First-principles data

Calculations on ZrPtNi$_3$Pd (space group R3m, #160) with r2SCAN meta-GGA (remark: doubtful: the cell and its end members may not have kept one structure) yield an energy of mixing ΔE$_{mix}$ (reference states: ZrPtNi$_4$ and ZrPtPd$_4$, both in space group F$\bar{4}$3m) of 19.10 meV atom⁻¹.